In-Ga-Zn oxide (amorphous, 2:1:1 metal atomic ratio), O atom (bonded to 3 In and 1 Ga; 2.62 Å from the defect) at an O vacancy holding two H (charge +2; as one H on metal and a hydroxyl; the missing O was bonded to 1 In, 1 Ga and 2 Zn; nearest metals In at 1.8 Å, Zn at 2.0 Å, Zn at 2.2 Å, Ga at 2.4 Å and Zn at 3.6 Å) by HSE06 on r²SCAN geometries (remark: such values missed their lab check; a learned potential made the glass) -> ¹⁷O quadrupolar coupling constant C_Q 2.08 MHz
amorphous In-Ga-Zn oxide (In:Ga:Zn = 10:1:1), O atom (bonded to 3 In at 2.10 to 2.15 Å) (the higher in coupling of 2 such), defect-free, quenched sample 2 by HSE06 on r²SCAN geometries (remark: such values missed their lab check; a learned potential made the glass) -> ¹⁷O quadrupolar coupling constant C_Q 5.23 MHz
In-Ga-Zn oxide (amorphous, 1:3:6 metal atomic ratio), O atom (bonded to 1 Ga and 3 Zn; 3.99 Å from the defect) at interstitial H (charge -1; as a hydroxyl; nearest metals Ga at 2.4 Å, Zn at 2.6 Å, In at 2.7 Å, In at 2.7 Å and Zn at 3.0 Å) by HSE06 on r²SCAN geometries (remark: such values missed their lab check; a learned potential made the glass; metals trap two of the electrons, and in HSE06 such forms are almost never as stable as charge +1) -> ¹⁷O quadrupolar coupling constant C_Q -1.47 MHz
amorphous InGaZnO4 generated with a cooling rate of 3 K/ps, O atom (bonded to 2 In and 1 Zn; 3.69 Å from the defect) at interstitial H (charge +1; as a hydroxyl; nearest metals Ga at 2.3 Å, Ga at 2.4 Å, In at 2.6 Å, Ga at 3.0 Å and Ga at 3.0 Å) by HSE06 on r²SCAN geometries (remark: such values missed their lab check; a learned potential made the glass) -> ¹⁷O quadrupolar coupling constant C_Q 6.21 MHz
amorphous In-Ga-Zn oxide (In:Ga:Zn = 4:2:3), O atom (bonded to 1 In, 1 Ga and 2 Zn; 2.70 Å from the defect) at interstitial H (charge -1; as H on metal; nearest metals In at 1.8 Å, In at 2.1 Å, Zn at 2.5 Å, Ga at 2.5 Å and Zn at 3.2 Å) by DFT-r2SCAN (remark: such values missed their lab check; a learned potential made the glass; usually not the lowest form at this charge) -> ¹⁷O quadrupolar coupling constant C_Q -4.74 MHz, asymmetry parameter η of the electric field gradient tensor 0.51
am-Ga2O3, O atom (bonded to 3 Ga; 3.62 Å from the defect) (the higher in coupling of 2 such) at interstitial H (charge -1; as a hydroxyl; nearest metals Ga at 2.4 Å, Ga at 2.7 Å, Ga at 2.8 Å, Ga at 2.9 Å and Ga at 3.1 Å) by LAK on r²SCAN geometries (remark: such values missed their lab check; a learned potential made the glass; metals trap two of the electrons, and in HSE06 such forms are almost never as stable as charge +1) -> ¹⁷O quadrupolar coupling constant C_Q 5.80 MHz
In-Ga-Zn oxide (amorphous, 1:1:2 metal atomic ratio), O atom (bonded to 1 Ga and 2 Zn; 3.57 Å from the defect) at an O vacancy holding two H (charge +2; as one H on metal and a hydroxyl; the missing O was bonded to 1 In and 3 Zn; nearest metals Zn at 2.0 Å, Zn at 2.0 Å, In at 2.1 Å, Zn at 2.4 Å and Zn at 3.6 Å) by DFT-r2SCAN (remark: such values missed their lab check; a learned potential made the glass) -> ¹⁷O quadrupolar coupling constant C_Q 4.77 MHz, asymmetry parameter η of the electric field gradient tensor 0.40
a-In-Zn-O (cation ratio In:Zn = 1:2), O atom (bonded to 2 In and 2 Zn; 3.00 Å from the defect) at an O vacancy (charge +2; the missing O was bonded to 3 In and 2 Zn; nearest metals Zn at 2.2 Å, In at 2.4 Å, In at 2.4 Å, Zn at 2.4 Å and In at 2.6 Å) by DFT-r2SCAN (remark: such values missed their lab check; a learned potential made the glass) -> ¹⁷O quadrupolar coupling constant C_Q 1.62 MHz, asymmetry parameter η of the electric field gradient tensor 0.69
In-Ga-Zn oxide (amorphous, 2:3:1 metal atomic ratio), O atom (neighbours Ga at 1.90 Å (which has 3 O), Ga at 1.93 Å (5 O), In at 2.32 Å (3 O), In at 2.33 Å (5 O); 2.24 Å from the defect) at an O vacancy holding one H (charge -1; as H on metal; the missing O was bonded to 2 In and 1 Ga; nearest metals Ga at 1.8 Å, In at 2.2 Å, In at 2.2 Å, Ga at 3.4 Å and In at 3.5 Å) by LAK on r²SCAN geometries (remark: such values missed their lab check; a learned potential made the glass; it may ionize in a larger cell; metals trap two of the electrons, and in HSE06 such forms are almost never as stable as charge +1; includes a lasting rearrangement of the glass) -> ¹⁷O quadrupolar coupling constant C_Q 2.92 MHz, asymmetry parameter η of the electric field gradient tensor 0.10
In-Ga-Zn oxide (amorphous, 1:3:2 metal atomic ratio), O atom (bonded to 2 Ga and 1 Zn; 3.81 Å from the defect) (the higher in coupling of 2 such) at an O vacancy holding one H (charge -1; as H on metal; the missing O was bonded to 3 Ga; nearest metals Ga at 1.4 Å, In at 2.1 Å, Zn at 2.4 Å, Ga at 3.3 Å and Ga at 3.4 Å) by DFT-r2SCAN (remark: such values missed their lab check; a learned potential made the glass; metals trap two of the electrons, and in HSE06 such forms are almost never as stable as charge +1) -> ¹⁷O quadrupolar coupling constant C_Q 5.50 MHz, asymmetry parameter η of the electric field gradient tensor 0.04
a-Ga-Zn-O (cation ratio Ga:Zn = 1:5), O atom (bonded to 1 Ga and 3 Zn; 3.68 Å from the defect) at interstitial H (charge -1; as a hydroxyl; nearest metals Zn at 2.4 Å, Zn at 2.4 Å, Zn at 2.4 Å, Ga at 2.9 Å and Zn at 2.9 Å) by HSE06 on r²SCAN geometries (remark: such values missed their lab check; a learned potential made the glass; metals trap two of the electrons, and in HSE06 such forms are almost never as stable as charge +1) -> ¹⁷O quadrupolar coupling constant C_Q 3.41 MHz
In-Ga-Zn oxide (amorphous, 2:2:1 metal atomic ratio), O atom (bonded to 1 In, 1 Ga and 1 Zn at 1.83 to 2.09 Å), quenched structure 3, no defects by LAK on r²SCAN geometries (remark: such values missed their lab check; a learned potential made the glass) -> ¹⁷O quadrupolar coupling constant C_Q 5.28 MHz